Calculated properties

With r2SCAN+rVV10, we obtain for a single Mg adatom on Si(111), with one F on each top Si atom (remark: an idealized termination) an adatom–F bond length (shortest) at the most stable site of 2.05 Å, an adatom z coordinate at its ground-state site, with the clean surface's topmost atom at z = 0 of 0.93 Å and an adatom spin moment magnitude (Hirshfeld) at the preferred adsorption site of 0.72 Bohr magnetons.